DFT (r2SCAN) run on AlB2N3 (space group P3m1, no. 156), +1% axial strain in the [11-20] direction finished: calculated VBM–CBM gap = 3.63 eV
DFT (r2SCAN) run on ZnScAsSe (space group R3m, no. 160) finished: D_calc = 4.275 g/cm³, mean distance to the closest neighbouring atom = 2.493 Å, length of lattice vector a = 4.145 Å, c-axis length = 20.70 Å, Sc-site bond length averaged over the 4 nearest neighbours = 2.599 Å
DFT (PBEsol) run on Sr2AgMg (space group Amm2, no. 38), at the lattice parameters of Sr2AgZn finished: density of states within about 0.2 eV of the Fermi energy = 0.714 states/eV per atom, average vF = 4.066 10⁵ m/s, direction-averaged ωp = 3.654 eV, orientation-averaged ρλ product = 20.40 10⁻¹⁶ Ω m²
rVV10 run on sulfur (space group Cmcm, no. 63) (remark: doubtful: it relaxed to a cell whose proportions differ from the given one's by over 8%) finished: calculated direct band gap = 0.851 eV
HSE12 run on RbSnSb (space group R3m, no. 160) finished: electron band mass = 0.09 m0
DFT (PBEsol) run on KSbS2 (space group C2/c, no. 15) (remark: without LO-TO splitting) finished: highest phonon wavenumber at q = 0 (without LO–TO splitting) = 321 cm⁻¹
LAK run on Lu3Ag2Al (space group P-3m1), on the lattice of Y3Ag2Al finished: density of states within about 0.2 eV of the Fermi energy = 0.617 states/eV per atom
DFT (r2SCAN) run on YGaCO (space group R-3m, no. 166), uniaxially strained by -4.5% along [1-100], zero transverse strain finished: elastic strain energy = 29.05 meV atom⁻¹, uniaxial stress (tension positive) = -15.72 GPa
DFT (r2SCAN) run on La4Pt2CuAg5 (space group Fmm2) finished: mean interatomic distance between silver and its 3 nearest neighbouring atoms = 2.705 Å
DFT (r2SCAN) run on Cs2InGaSe4 (space group C2, no. 5) finished: directionally averaged hole effective mass (harmonic mean) = 1.475 m0, highest phonon frequency at q = 0 for the cell used in the calculation = 263.6 cm⁻¹, formation energy referenced to the C2/c phases of CsGaSe2 and CsInSe2 = 4.782 meV atom⁻¹
PET-OMAD-S (machine-learned potential) run on Mg4SnTe5 (space group Immm, no. 71) finished: lowest Γ-point phonon frequency excluding acoustic modes (imaginary reported as negative) = 48.84 cm⁻¹
DFT (PBEsol) run on ZrIr2Ga (space group I4/mmm, no. 139) (remark: without LO-TO splitting) finished: highest phonon wavenumber at q = 0 (without LO–TO splitting) = 236 cm⁻¹
optB88-vdW+SOC run on NbMnRu2 (space group P4/mmm) finished: density of states within about 0.2 eV of the Fermi energy = 0.591 states/eV per atom, largest atomic spin magnetic moment = 3.283 μ_B, largest magnitude of the atomic orbital moment μL = 0.033 μ_B
DFT (PBEsol) run on SnSiO4 (space group I-4, no. 82), biaxially strained by +4.5% in the (001) plane finished: elastic strain energy = 5.161 meV atom⁻¹, mean in-plane stress σ∥ (positive = tensile) = 1.240 GPa
PET-OMAD-S (machine-learned potential) run on TlRbBi2S4 (space group C2, no. 5) finished: mean atomic volume = 29.7 Å³/atom
DFT-LDA run on CdCuOS (space group P4/nmm) finished: density of states within about 0.2 eV of the Fermi energy = 0.331 states/eV per atom
GFN1-xTB (tight binding) run on B5N4Sb (space group Imm2) finished: density of states within about 0.2 eV of the Fermi energy = 0.095 states/eV per atom
DFT (PBEsol) run on MgGeSb2 (space group I-42d), at 1.5 GPa finished: mean atomic volume = 30.2 Å³/atom
DFT (PBEsol) run on CsRbMgCdP2 (space group Pmm2, no. 25) finished: highest phonon frequency at q = 0 for the cell used in the calculation = 294.0 cm⁻¹, formation energy referenced to the P4mm phases of CsRbMg2P2 and CsRbCd2P2 = -11.29 meV atom⁻¹
DFT (PBEsol) run on BaSrAg2P2 (space group P-3m1, no. 164), biaxially strained by -3.6% in the (0001) plane finished: mean atomic volume = 22.9 Å³/atom
AM05 run on CsLiTeO4 (space group F-43m, no. 216) finished: mean atomic volume = 22.7 Å³/atom
DFT (PBEsol) run on NbMoRuC (space group P-6m2, no. 187) finished: calculated VBM–CBM gap = 0.00 eV
DFT (PBEsol) run on CuAgB2S4 (space group I-4, no. 82), biaxially strained by +1.2% in the (100) plane (remark: without LO-TO splitting) finished: highest phonon wavenumber at q = 0 (without LO–TO splitting) = 641 cm⁻¹
DFT (r2SCAN) run on YCd2 (space group P6/mmm) finished: ab-plane ρ × λ = 14.88 10⁻¹⁶ Ω m², ρ0λ along c = 7.894 10⁻¹⁶ Ω m²
r2SCAN+rVV10 run on Ge3P4 (space group Fd-3m, no. 227) finished: formation energy per atom = 0.26 eV atom⁻¹
DFT (PBEsol) run on zinc-blende GaAs (space group F-43m), +3.6% uniaxial strain along [111], other dimensions held finished: lowest Γ-point phonon frequency excluding acoustic modes (imaginary reported as negative) = 243.9 cm⁻¹
SevenNet-l3i5+D3(BJ) (machine-learned potential) run on B2Se2ClF (space group Amm2, no. 38) finished: formation energy per atom = -0.82 eV atom⁻¹
BEEF-vdW run on Hf2GeSiO8 (space group C2/m, no. 12) finished: calculated VBM–CBM gap = 1.65 eV
DFT (PBEsol) run on Zr4Ga2CN (space group P-3m1, no. 164) finished: room-temperature resistivity = 30.4 μΩ-cm
DFT (PBEsol) run on NaLiSrSe2 (space group P3m1) finished: mean atomic volume = 25.1 Å³/atom
DFT (PBEsol) run on CuSnSbTe (space group R3m, no. 160) finished: lowest Γ-point phonon frequency excluding acoustic modes (imaginary reported as negative) = 31.73 cm⁻¹
DFT (r2SCAN) run on TiPt2Ni (space group I-4m2, no. 119) finished: D_calc = 14.74 g/cm³, mean distance to the closest neighbouring atom = 2.665 Å, length of lattice vector a = 3.769 Å, c-axis length = 7.877 Å, Ti-site bond length averaged over the 12 nearest neighbours = 2.706 Å